When Mg2InH2 in I4/mmm is calculated with DFT-PBEsol, the density is 3.89 g/cm³, the energy above competing phases is 40 meV/atom and the states at Fermi level is 0.18 per eV per atom. We ran r2SCAN+U on orthorhombic Tl2TiO3 in Pnma (temperature: 300) and found that its lattice thermal conductivity along c at 300 K by the Boltzmann equation in r2SCAN+U is 0.62 W/(m K). When hexagonal LiMgB4 in P6/mmm is calculated with DFT-r2SCAN, the bulk modulus is 121 GPa. We ran r2SCAN+rVV10 on orthorhombic K2NaAgAl4S8(011) in P212121 and found that its surface energy is 0.65 J/m².